{"compound": "Cr₂Se₃", "space_group": "R3̄", "system": "in the unit cell of Cr₂S₃", "method": "DFT (r2SCAN)", "density of states within about 0.2 eV of the Fermi energy [states/eV per atom]": 0.041, "highest spin moment of any atom [μ_B]": 2.394}